Computed values

[r²SCAN] NaZnMoO4(OH) (Pnma): average Bader volume of Na = 9.1 Å³, average Bader volume of Zn = 9.0 Å³, average Bader volume of Mo = 11.0 Å³, average Bader volume of O = 16.0 Å³, average Bader volume of H = 1.7 Å³
[r²SCAN] HfN4Ta2 (#63): average Bader volume of Hf = 10.4 Å³, average Bader volume of Ta = 10.3 Å³, average Bader volume of N = 11.7 Å³
[r²SCAN] AlPd9Sn2 (#123): average Bader volume of Pd = 16.4 Å³, average Bader volume of Al = 7.5 Å³, average Bader volume of Sn = 15.4 Å³
[r²SCAN] Cu3Au-type Cu3Pd: average Bader volume of Pd = 15.6 Å³, average Bader volume of Cu = 11.3 Å³
[r²SCAN] CuFeNb6 (#139): average Bader volume of Nb = 16.8 Å³, average Bader volume of Fe = 15.7 Å³, average Bader volume of Cu = 15.5 Å³
[r2SCAN+rVV10] Ag3Ba2Sb4Sc (#115): average Bader volume of Ba = 28.4 Å³, average Bader volume of Sc = 14.4 Å³, average Bader volume of Ag = 23.3 Å³, average Bader volume of Sb = 34.0 Å³
[r²SCAN] ThRu2 (Fd-3m): average Bader volume of Th = 20.2 Å³, average Bader volume of Ru = 17.7 Å³
[r²SCAN] Mg6GaSi2 (Immm): average Bader volume of Mg = 8.7 Å³, average Bader volume of Ga = 49.1 Å³, average Bader volume of Si = 38.4 Å³
[r2SCAN+rVV10] Br5Cs4Rb (#71): average Bader volume of Cs = 40.7 Å³, average Bader volume of Rb = 30.9 Å³, average Bader volume of Br = 48.7 Å³
[r²SCAN] HfTi2Ru (Immm): average Bader volume of Hf = 17.1 Å³, average Bader volume of Ti = 13.2 Å³, average Bader volume of Ru = 24.5 Å³
[r²SCAN] H12Li4N6Zn (#20): average Bader volume of Li = 3.2 Å³, average Bader volume of Zn = 12.5 Å³, average Bader volume of N = 18.3 Å³, average Bader volume of H = 4.4 Å³
[r²SCAN] VMn2As (Fm-3m): average Bader volume of V = 12.2 Å³, average Bader volume of Mn = 12.8 Å³, average Bader volume of As = 19.4 Å³
[r²SCAN] LiRh2Si (Fm-3m): average Bader volume of Li = 2.6 Å³, average Bader volume of Rh = 17.2 Å³, average Bader volume of Si = 10.4 Å³
[r2SCAN+rVV10] C12H8Cu2N4S3 (#13): average Bader volume of Cu = 13.3 Å³, average Bader volume of C = 10.5 Å³, average Bader volume of N = 16.2 Å³, average Bader volume of H = 6.2 Å³, average Bader volume of S = 25.6 Å³
[r²SCAN] Ta3V2Ga3 (P63/mcm): average Bader volume of Ta = 17.1 Å³, average Bader volume of V = 11.2 Å³, average Bader volume of Ga = 16.8 Å³
[r²SCAN] Na3RuO5 (P3121): average Bader volume of Na = 8.4 Å³, average Bader volume of Ru = 10.4 Å³, average Bader volume of O = 16.1 Å³
[r²SCAN] IrPt5 (#65): average Bader volume of Ir = 14.8 Å³, average Bader volume of Pt = 15.2 Å³
[r²SCAN] Mg2Pt8Sb (#123): average Bader volume of Mg = 4.9 Å³, average Bader volume of Pt = 19.1 Å³, average Bader volume of Sb = 17.1 Å³
[r²SCAN] stage-1 C8Cs: average Bader volume of Cs = 46.8 Å³, average Bader volume of C = 10.0 Å³
[r²SCAN] Cl2F5K3Zn2 (#139): average Bader volume of K = 17.9 Å³, average Bader volume of Zn = 8.9 Å³, average Bader volume of Cl = 30.5 Å³, average Bader volume of F = 13.7 Å³
[r²SCAN] Co3CrHf2 (#166): average Bader volume of Hf = 14.2 Å³, average Bader volume of Cr = 12.9 Å³, average Bader volume of Co = 14.6 Å³
[r2SCAN+rVV10] C2H8CoMoN2O4 (#14): average Bader volume of N = 12.2 Å³, average Bader volume of H = 4.8 Å³, average Bader volume of Co = 9.1 Å³, average Bader volume of Mo = 11.2 Å³, average Bader volume of C = 7.5 Å³, average Bader volume of O = 16.3 Å³
[r²SCAN] GaNTi6 (#148): average Bader volume of Ti = 14.4 Å³, average Bader volume of Ga = 23.1 Å³, average Bader volume of N = 11.8 Å³
[r²SCAN] Au3CoTi8 (#123): average Bader volume of Ti = 13.2 Å³, average Bader volume of Co = 18.1 Å³, average Bader volume of Au = 23.2 Å³